r2SCAN gives Al2Sn2S5 (space group Pna21, orthorhombic) a highest polar longitudinal frequency of 483 cm-1. r2SCAN with spin–orbit coupling predicts that holes in Sn2SiS4 (space group P21/c) has a highest power factor over relaxation time (300 K) of 13 ×10¹⁰ W/(m K² s), a highest power factor over relaxation time (600 K) of 20 ×10¹⁰ W/(m K² s) and a highest power factor over relaxation time (900 K) of 23 ×10¹⁰ W/(m K² s).